Calculations on CH3CH2OH(ads) → CH2CH2OH(ads) + H(ads) on Mo(110) at a PhEt precoverage of 1.7 nm⁻² (1.75 nm² cell, PhEt: ethylbenzene) with rev-vdW-DF2 (remark: this method missed its lab check on clean surfaces' barriers; the search may have missed a lower arrangement of the layer; any barrier to entering the layer is left out) yield an E_TS − E(gas-phase reactant) of -0.03 eV.